{"formula": "Rb2AgNbS4", "case": "(010) film, about 14 Å thick", "xc": "DFT (r2SCAN)", "CBM depth below vacuum [eV]": 3.16}
{"formula": "(11-20)-oriented AlNbCN surface", "sg": "P3m1", "case": "film thickness 6.4 Å", "xc": "r2SCAN+SOC", "CBM depth below vacuum [eV]": 3.56}